Simulation summary

crystal, space group, method, E above hull [meV per atom], cohesive energy per atom [eV atom⁻¹], calculated density [g/cc], SOC-corrected formation energy [eV atom⁻¹]
Tl₂Au₂PuSe₄, "C2/m, No. 12", r2SCAN+rVV10, 67, 3.67, 9.81, -0.654